Calculated properties

In5N2Sb3 (Cm, No. 8) was studied in optPBE-vdW, where its density of states within about 0.2 eV of the Fermi energy equals 0.147 states/eV per atom.
Within DFT-HSE06, Li5PO5 (C2/m, No. 12) is found to have an average P-site bond length (6 nearest neighbors) of 1.749 Å.